First-principles data

| compound | symmetry | theory | G-modulus [GPa] | Young's modulus E [GPa] | negative ratio of transverse to axial strain | volumetric mass density [g/cc] | bulk modulus (K) [GPa] | elastic anisotropy (universal index) |
|---|---|---|---|---|---|---|---|---|
| La4Ag3Zn2 | P-3m1, #164 | r²SCAN | 17.1 | 46.4 | 0.36 | 7.29 | 54.4 | 0.95 |
| Ti3Pd4In2 | C2/m, #12 | r²SCAN | 31.4 | 87.7 | 0.40 | 8.94 | 143 | 16 |
| LaIrAl11 | C2/m, #12 | r²SCAN | 48.8 | 125 | 0.29 | 4.68 | 95.4 | 0.55 |
| Ca2HfZrSb4 | P2/m, #10 | r2SCAN+rVV10 | 35.6 | 89.5 | 0.26 | 6.26 | 61.4 | 1.5 |
| La3YN4 | P2/c, #13 | r²SCAN | 66.3 | 171 | 0.29 | 6.61 | 134 | 0.49 |
| Sr2Pd4ZnAs3 | P-4m2 | r²SCAN | 29.0 | 78.9 | 0.36 | 7.52 | 93.0 | 0.77 |
| Cu2O(SeO3)2 | Pba2, #32 | r2SCAN+rVV10 | 29.2 | 72.4 | 0.24 | 4.93 | 36.4 | 3.9 |
| Ga2AlAsTe3 | Cm | r2SCAN+rVV10 | 27.0 | 67.1 | 0.24 | 5.21 | 43.4 | 0.75 |